DFT results

Crystal & Symmetry & Method & Remark & Result \\
\hline
Ia-3 Gd2O3(110) on R-3 Ba2BiSbO6(10-14) & - & r2SCAN+rVV10 with HSE06 band edges & 4f levels left out & barrier height for holes going from Gd2O3 to Ba2BiSbO6 -1.41 eV; barrier height for electrons going from Ba2BiSbO6 to Gd2O3 1.28 eV \\
Pm-3m TiRu(110) on P212121 GeF2(011) & - & r2SCAN+rVV10 & this method failed a lab check: work of separation & separation work 1.96 J/m² \\
2D heterostructure BiTeI/GaSe & - & r2SCAN+rVV10 & - & interface binding energy 11.0 meV Å⁻²; interfacial distance 3.66 Å; interfacial dipole shift 0.00203 eV \\
a-Al2O3 with a Co3Ti overlayer & - & r2SCAN with HSE06 band edges & a learned potential made the glass; doubtful & hole Schottky barrier 4.17 eV \\
cubic HfO2(111) grown on hexagonal GaN(10-10) & - & r2SCAN+rVV10 & - & separation work 1.75 J/m²; closest atomic contact across the interface 1.92 Å; interface dipole (ID) -0.0834 eV \\
Hf(10-10) grown on GeF2(101) & - & r2SCAN+rVV10 & this method failed a lab check: work of separation & separation work 3.59 J/m² \\
La2ZrO5 & Pnma & r²SCAN & - & modulus of elasticity in shear 62 GPa; Young modulus 163 GPa \\
Si0.5Ge0.5/Si0.90625Sn0.09375 on Si0.5Ge0.5(001) & - & HSE06 with spin–orbit coupling & - & barrier height for electrons going from Si0.5Ge0.5 to Si0.90625Sn0.09375 -0.250 eV; barrier height for holes going from Si0.5Ge0.5 to Si0.90625Sn0.09375 0.121 eV; calculated energy gap of Si0.5Ge0.5 0.968 eV; calculated energy gap of Si0.90625Sn0.09375 0.839 eV \\